First-principles data

Zr<sub>3</sub>PdSi<sub>3</sub> (C2/m) by DFT (PBEsol) -> DOS near E<sub>F</sub> (about ±0.4 eV) 0.452 states/eV per atom